Q: What does GGA-PBE give for SnGeO4 (Cc)?
A: The V/N is 22.6 Å³ per atom.

Task: estimate the GGA-PBE result for BiLi6KO6 (R-3m).
Answer: computed direct gap Eg,dir 1.523 eV